Simulation summary

With RPA@r2SCAN, we obtain for TiMoN (#123) a heat of formation of -0.87 eV/atom.
With HSE06, we obtain for Fr2RbBiH5F (#107) a heat of formation of -0.41 eV/atom.
With rSCAN, we obtain for GaAl2As3 (Immm) (remark: doubtful: it includes the strain energy of another functional's geometry) a heat of formation of -0.19 eV/atom.
With PBEsol+D3(BJ), we obtain for KNa2TlBr2Cl2 (#10) (remark: doubtful: it includes the strain energy of another functional's geometry) a heat of formation of -1.66 eV/atom.
Calculations on Ca5Mg (#189) with mBEEF yield a heat of formation of 0.04 eV/atom.
Calculations on TiAgCuSn (#216) with HSE06 (remark: doubtful: it includes the strain energy of another functional's geometry) yield a heat of formation of 0.08 eV/atom.
With PBEsol, we obtain for Cd3BeSeTe3 (#25) a heat of formation of -0.40 eV/atom.
With PET-MAD-S 1.6 (machine-learned potential), we obtain for VMo3Cu4Al4 (I4mm) a heat of formation of -0.18 eV/atom.
Calculations on RbK2I3 (#164) with optB88-vdW yield a heat of formation of -1.84 eV/atom.
With rSCAN, we obtain for NaLiTe (#129) a heat of formation of -1.15 eV/atom.
Calculations on BaSrH3Cl (#12) with optB88-vdW (remark: doubtful: it includes the strain energy of another functional's geometry) yield a heat of formation of -1.22 eV/atom.
With LDA, we obtain for IrAgCu3 (#8) (remark: doubtful: it includes the strain energy of another functional's geometry) a heat of formation of 0.13 eV/atom.
With PBEsol, we obtain for Ta2Ti2CN3 (#156) a heat of formation of -1.15 eV/atom.
With r2SCAN, we obtain for Ag2GaAlO4 (#187) a heat of formation of -1.80 eV/atom.
With r2SCAN+rVV10, we obtain for BeInAlS4 (#82) a heat of formation of -1.14 eV/atom.
Calculations on Co7Al2 (P-3m1) with HSE06 (remark: doubtful) yield a heat of formation of -0.37 eV/atom.
With MS-B86bl, we obtain for MgGa2Ge (#123) a heat of formation of -0.07 eV/atom.
Calculations on Cd2Hg2S3Te (#7) with r2SCAN yield a heat of formation of -0.47 eV/atom.
Calculations on L12 Ag3Mg with vdW-DF3-opt1 yield a heat of formation of -0.17 eV/atom.
In the lab, LiReO4 (phase not stated) shows a formation enthalpy of -1060.4 kJ/mol (298.15 K). With AM05, we obtain for LiReO4 (I-4) (remark: doubtful: it includes the strain energy of another functional's geometry) a heat of formation of -1.85 eV/atom.
With PBEsol+D3, we obtain for Cs2AuH5 (#107) a heat of formation of -0.17 eV/atom.
Calculations on BaSrHgAs2 (Cmc21) with r2SCAN+D3(BJ) (remark: doubtful: it includes the strain energy of another functional's geometry) yield a heat of formation of -1.11 eV/atom.
Calculations on BaMg2Bi2O8 (#148) with WC (remark: doubtful: it includes the strain energy of another functional's geometry) yield a heat of formation of -1.64 eV/atom.
In experiments on KNO2 (rhombic), the formation enthalpy is -88.39 kcal/mol (298 K). With HSE06, we obtain for KNO2 (Imm2) a heat of formation of -0.93 eV/atom.